We ran LAK on r2SCAN geometries on an In atom (bonded to 6 O at 2.11 to 2.41 Å) in InGaZnO4 (amorphous, quench rate = 270 K/ps) (defect-free, quenched sample 7) (remark: such values missed their lab check, which had only other elements; a learned potential made the glass; the sign means little, as η is near 1) and found that its quadrupole coupling C_Q of ¹¹⁵In is 167 MHz.